r2SCAN+rVV10//rev-vdW-DF2 predicts that Ru(10-15): cyclo[C(CHCH)CHCHCHCHCH]* → cyclo[C(CHC)CHCHCHCHCH]* + H* (remark: the same calculation in rev-vdW-DF2 missed its lab check) has an activation energy from the adsorbed reactant of 0.42 eV.
HSE06-D3(BJ)//r2SCAN+rVV10 predicts that the reaction O-MoCl4* + NH3 → O-MoCl3(NH2)* + HCl (co-reactant's ligand exchange; following O-H* + MoCl5 → O-MoCl4* + HCl; the grafted Mo is bonded to one O of the surface) on α-cristobalite SiO2(101) with 4.9 single silanols per nm² (1.63 nm² cell) (remark: not checked against measurements) has an adsorption energy before reaction, E(adsorbed) − E(separated) of -1.42 eV, a reaction energy from separated reactants to separated products of 0.32 eV, a ΔE_rxn from the separated reactants to the separated products, at the most favourable site found of 0.03 eV, a reaction energy ΔE, separated reactants → adsorbed products (before desorption) of -0.21 eV and an energy required to desorb the gaseous product of 0.53 eV.
PBEsol gives randomly distributed Al_Mo substitutional defects in Mo [Im-3m, No. 229] (concentration of 3.0 per 100 host sites) a density of states at the Fermi level of 0.55 states/(eV atom).
HSE06-D3//r2SCAN+rVV10 gives AlMe2Cl adsorbed on AlN(0001), with OH on three in four of the top Al atoms and H2O on the rest (coverage 1.00 per nm², intact) (remark: not checked against measurements; the slab has an unscreened polarization field; the surface is metastable, as it has a lower form) a binding energy relative to ½ (Me2AlCl)2 in the gas phase (negative = more stable than the free molecule) of -1.16 eV.
r2SCAN+rVV10 gives H2O adsorbed on a full inhibitor layer of bis(dimethylamino)dimethylsilane (bound by SiMe2(NMe2)2 + H* → SiC4H12N* + C2H7N; 1.8 per nm²) on amorphous Al₂O₃ film surface with an areal OH density of 7.2/nm² (1.11 nm² of surface per supercell) (remark: one patch of a glass that a learned potential made; the slab has a lower form) a supercell dipole moment change due to adsorption, positive when the positive end points to the vacuum of 0.26 e Å, a zero-point energy correction to the adsorption energy of 0.13 eV and a harmonic entropy change of adsorption, ΔS_ads(250 °C, 1 bar) of -161 J/(mol K).
detailed balance with unit sticking on r2SCAN+rVV10//rev-vdW-DF2 gives SiBr₃I adsorbed on the (110) facet of tetragonal-phase MoSi₂ terminated by molybdenum and silicon (remark: the same calculation in rev-vdW-DF2 missed its lab check on binding energies) a log10 of the thermal desorption rate constant k_des in s⁻¹ at 200 °C of -9.9, a log10 of the thermal desorption rate constant k_des in s⁻¹ at 300 °C of -5.3 and a log10 of the thermal desorption rate constant k_des in s⁻¹ at 400 °C of -2.1.
r²SCAN predicts that centrosymmetric orthorhombic (Pbcn) Hf₀.₅Zr₀.₅O₂ with Lu dopants on 12.5% and Nb dopants on 12.5% of the metal sites (stress-free, Hf₁₂Zr₁₂Lu₄Nb₄O₆₄ SQS supercell, one configuration) (remark: not checked against measurements) has a calculated energy band gap (counting any defect levels) of 3.94 eV.
r2SCAN + T-matrix and Boltzmann transport gives a Zr dopant on an In site in cubic InP [F-43m, No. 216] (+1 charge state, 1 × 10²⁰ defects per cm³, at 300 K within the relaxation time approximation, excluding scattering by free carriers) (remark: this method missed its lab check on dopants that give free carriers; the defect's scattering is probably a little low) a 50% accumulation frequency of the lattice thermal conductivity of 1.3 THz and a phonon mean free path Λ corresponding to a normalized cumulative thermal conductivity of 50% of 340 nm.